- SiH3I(ads) → SiH3(ads) + I(ads) on Si-terminated NbSi2(10-12): rev-vdW-DF2 (remark: not checked against measurements) reaction energy relative to isolated adsorbed species, without coadsorbate interactions -1.44 eV
- amorphous InGaZnO4 of low density (4.75 g/cm³), O atom (bonded to 1 In and 2 Zn; 3.92 Å from the defect) at an O vacancy holding two H (charge +2; as one H on metal and a hydroxyl; the missing O was bonded to 2 In and 1 Ga; nearest metals Ga at 1.7 Å, In at 2.0 Å, In at 2.3 Å, In at 3.6 Å and Zn at 4.6 Å): HSE06 on r²SCAN geometries (remark: such values missed their lab check; a learned potential made the glass) ¹⁷O QCC (C_Q) 4.77 MHz
- substrate-free HfO2 film 2 cation layers thick, cut parallel to the (101) plane of the tetragonal P42/nmc crystal, indexed with a = 3.6 Å, b = 3.6 Å, c = 5.2 Å, coverage of 4 H2O per 45 Å² on each surface: HSE06 on r²SCAN+rVV10 geometries (remark: the same calculation in r2SCAN+rVV10 missed its lab check; it may have no barrier to the lower form; only metastable) γ_surf (mean of both faces, relative to the crystal and free H2O at 0 K) -0.22 J/m², average adsorption energy E_ads per H2O molecule, referenced to the clean slab (negative if favourable) -0.945 eV
- N2O on 4H-SiC(0001) terminated by one OH group per surface Si atom, non-dissociative adsorption, θ = 1.02 nm⁻²: rev-vdW-DF2//r²SCAN+rVV10 (remark: not checked against measurements; an idealized termination) adsorption energy, negative when adsorption is favourable -0.17 eV
- SiCl4 adsorbed on Ru(0001) bearing a monolayer H overlayer in fcc hollows, non-dissociative adsorption, θ = 0.99 nm⁻²: r²SCAN+rVV10 E_def,surf 0.00 eV, adsorbate preparation energy 0.00 eV, adsorbate-slab interaction energy, excluding deformation energies -0.44 eV, nonlocal vdW term of the adsorption energy -0.36 eV, ZPE change on adsorption 0.01 eV, highest normal-mode wavenumber of the adsorbate in the harmonic approximation 616 cm-1
- amorphous Si36O75H6 cell representing SiO2 with one OH per six silicon atoms, one Xe atom, energetically preferred site in one glass model, centered 3.08 Å from the nearest atom of the unperturbed network, closest approach Xe–O at 3.21 Å: rev-vdW-DF2 on r²SCAN+rVV10 geometries (remark: not checked against measurements; the glass is a bond-switching model) energy of solution from the gas phase (negative if energetically favourable) 0.01 eV
- hydroxylated α-cristobalite SiO2(101) (single silanols, 4.9 OH/nm²), Mo atom (in Cl3HMo; bonded to H and 3 Cl, and to O of the surface) of the adsorbed product of the step O-MoCl4* + AlHMe2 → O-MoHCl3* + AlMe2Cl (earlier: MoCl5 binds at O-H and loses Cl as HCl), coverage 0.61 × 10¹⁴ cm⁻²: r²SCAN ΔSCF on r²SCAN+rVV10 geometries (remark: its lab check passed, but had no case like this; its calibration, in a metal, may not carry over; the product may have lower forms; less sure, as electrons probably drifted into a level that the hole pulls down; about the mean of a spin-split line; functionals disagree widely; less sure for a transition metal in a compound) Mo 3d5/2 core-level binding energy (CLBE, from the surface's pre-adsorption vacuum level, aligned to one measured peak) 237.97 eV
- CuAu-type In0.5Ga0.5As, H interstitial, alternating In and Ga (001) layers (actual alloy largely disordered), q = +1, point group Cs: RPBE at r²SCAN's lattice defect bond length d_H-As from a single-k-point calculation in the 64-site supercell 1.554 Å
- GaN, F interstitial, charge -1, C3v symmetry, local vibrational mode: the 2nd highest of 4 found about its light atoms, mostly of atoms other than the defect's F, 2-fold degenerate: HSE06 at r²SCAN's lattice (remark: further local modes may be missing) harmonic frequency 797 cm-1
- the aqueous cleavage of the Si-O bond of SiF3-OAs(OH)2 (a cluster model of arsenic-doped oxide) by H3PO4, 3 further explicit waters, etchant at 1 mol/L, an alternative to the lowest path found, associative path: LC-ωPBE-D3(BJ)/SMD//B3LYP-D4 (remark: this method missed its lab check) ΔG‡ at 25 °C (maximum rise in G from the reactants or any prior minimum) 64.2 kJ mol⁻¹
- *CH3CCH → *CH2CCH + *H over Mo(111): optB88-vdW//rev-vdW-DF2 (remark: the same calculation in rev-vdW-DF2 missed its lab check) energy barrier for the surface reaction from the adsorbed initial state 0.52 eV, apparent activation barrier, referenced to the gas-phase reactant -2.44 eV
- TaN (space group P-6m2), WC-type structure, under a constant hydrostatic tension of 2 GPa, in tension along [0001], other stresses relaxed, stress and strain counted from the hydrostatic state: r²SCAN (remark: past the first instability in r2SCAN) lateral strain ε_lat normal to the plane containing the load axis and [2-1-10] at 32.5% longitudinal tensile strain -1.7 %, lateral strain ε_lat normal to the plane containing the load axis and [2-1-10] at 35% longitudinal tensile strain -1.7 %, lateral strain ε_lat normal to the plane containing the load axis and [2-1-10] at 37.5% longitudinal tensile strain -1.8 %